According to PBE, the (110) surface of Sc3Al2N5 (I4/mmm) (4.3 Å film) has an electron affinity of 2.29 eV.

At the PBEsol level, the 2H delafossite CuAlO2(11-20) surface (film thickness 4.3 Å) shows an electron affinity of 3.27 eV.